Simulation summary

Ag2HgGeS2Te2 (space group C2) was studied in PET-OMat-S (machine-learned potential), where its relative energy vs. Fmm2 ordering equals -5.014 meV atom⁻¹.

SnAl2GeP4 (space group No. 38) (Amm2-ordered, unlike-pair fraction 100%) was studied in OFR2 (remark: doubtful: it includes the strain energy of another functional's geometry), where its relative energy vs. Fmm2 ordering equals 6.794 meV atom⁻¹.

Within r2SCAN, Ag2SnSiTe4 (space group Ama2) (remark: doubtful: it includes the strain energy of another functional's geometry) is found to have a relative energy vs. Fmm2 ordering of 81.85 meV atom⁻¹.

Within HSE06, Na4C4P3N (space group No. 38) is found to have a relative energy vs. Fmm2 ordering of -1.952 meV atom⁻¹.

Within PET-OMAD-S+D3(BJ) (machine-learned potential), Li2HgSnS2Te2 (space group No. 5) is found to have a relative energy vs. Fmm2 ordering of -6.542 meV atom⁻¹.

Within r2SCAN, Mn3Al3SiGe2 (space group No. 39) is found to have a relative energy vs. Fmm2 ordering of -2.251 meV atom⁻¹.

In2Ga2Te3S (space group Cmcm) was studied in LDA (remark: doubtful: it includes the strain energy of another functional's geometry), where its relative energy vs. Fmm2 ordering equals -2.107 meV atom⁻¹.

Mg2Pt4AlGa3 (space group No. 15) was studied in BEEF-vdW (remark: doubtful: it includes the strain energy of another functional's geometry), where its relative energy vs. Fmm2 ordering equals -0.555 meV atom⁻¹.

Ag2HgSnS2Se2 (space group Cm) was studied in PBEsol, where its relative energy vs. Fmm2 ordering equals -0.977 meV atom⁻¹.

Within AM05, AgHg2InSe2S2 (space group No. 1) (remark: doubtful: it includes the strain energy of another functional's geometry) is found to have a relative energy vs. Fmm2 ordering of -0.603 meV atom⁻¹.

Ti3NbSi2 (space group No. 65) was studied in OFR2 (remark: doubtful: it includes the strain energy of another functional's geometry), where its relative energy vs. Fmm2 ordering equals 11.43 meV atom⁻¹.

Cu2HgSiSe2Te2 (space group No. 5) was studied in MS-PBEl (remark: doubtful: it includes the strain energy of another functional's geometry), where its relative energy vs. Fmm2 ordering equals 19.89 meV atom⁻¹.

Within optPBE-vdW, Cu2HgSnS2Se2 (space group Ama2) (remark: doubtful: it includes the strain energy of another functional's geometry) is found to have a relative energy vs. Fmm2 ordering of 14.71 meV atom⁻¹.

Li2HgSiS2Se2 (space group No. 5) was studied in PBEsol+D3 (remark: doubtful: it includes the strain energy of another functional's geometry), where its relative energy vs. Fmm2 ordering equals 2.593 meV atom⁻¹.

Ir4CuNi3 (space group P-1) was studied in BLYP (remark: doubtful: it includes the strain energy of another functional's geometry), where its relative energy vs. Fmm2 ordering equals -1.588 meV atom⁻¹.

Li2CdSiS2Se2 (space group Cc) was studied in MS2 (remark: doubtful: it includes the strain energy of another functional's geometry), where its relative energy vs. Fmm2 ordering equals -1.299 meV atom⁻¹.

Within LDA, Ag2HgGeO4 (space group No. 40) (remark: doubtful: it includes the strain energy of another functional's geometry) is found to have a relative energy vs. Fmm2 ordering of 5.779 meV atom⁻¹.

Within SG4, Cu2HgGeSe2Te2 (space group No. 5) (remark: doubtful: it includes the strain energy of another functional's geometry) is found to have a relative energy vs. Fmm2 ordering of -0.364 meV atom⁻¹.

Within PBE0-1/3, Cs2SnBrCl3I2 (space group No. 8) (remark: doubtful: it includes the strain energy of another functional's geometry) is found to have a relative energy vs. Fmm2 ordering of 2.842 meV atom⁻¹.

Li2CdGeSe2Te2 (space group No. 40) was studied in r2SCAN, where its relative energy vs. Fmm2 ordering equals 107.4 meV atom⁻¹.

Ag2CdSnS2Se2 (space group P1) was studied in WC (remark: doubtful: it includes the strain energy of another functional's geometry), where its relative energy vs. Fmm2 ordering equals 79.23 meV atom⁻¹.

Cu2CdSnS2Se2 (space group No. 7) was studied in rMS-RPBEl (remark: doubtful: it includes the strain energy of another functional's geometry), where its relative energy vs. Fmm2 ordering equals -1.834 meV atom⁻¹.

Ag3ZrSe4 (space group Pmm2) was studied in optB88-vdW (remark: doubtful: it includes the strain energy of another functional's geometry), where its relative energy vs. Fmm2 ordering equals 31.00 meV atom⁻¹.

CuAu3Ag2In4Sn2 (space group Pmm2) was studied in vdW-DF-C09 (remark: doubtful: it includes the strain energy of another functional's geometry), where its relative energy vs. Fmm2 ordering equals 2.534 meV atom⁻¹.

Hf4Ni4BiSb3 (space group No. 11) was studied in HSE06+D3(BJ) (remark: doubtful: it includes the strain energy of another functional's geometry), where its relative energy vs. Fmm2 ordering equals 0.198 meV atom⁻¹.

Cd2Zn2SeTe3 (space group No. 42) (C2 ordering) was studied in PBEsol, where its relative energy vs. Fmm2 ordering equals -0.025 meV atom⁻¹.

Ag2HgSiSe2Te2 (space group No. 6) was studied in PBEsol, where its relative energy vs. Fmm2 ordering equals -0.424 meV atom⁻¹.

Ag2HgGeSe2Te2 (space group No. 5) was studied in PBEsol, where its relative energy vs. Fmm2 ordering equals -3.689 meV atom⁻¹.

Within HSEsol, Zr2Ti2Si3GeTe4 (space group No. 5) (remark: doubtful: it includes the strain energy of another functional's geometry) is found to have a relative energy vs. Fmm2 ordering of -2.537 meV atom⁻¹.

Within r2SCAN, Ag2CdSiSe2Te2 (space group No. 6) is found to have a relative energy vs. Fmm2 ordering of -1.905 meV atom⁻¹.

Ag2ZnSnS2Te2 (space group Ama2) was studied in r2SCAN (remark: doubtful: it includes the strain energy of another functional's geometry), where its relative energy vs. Fmm2 ordering equals 62.14 meV atom⁻¹.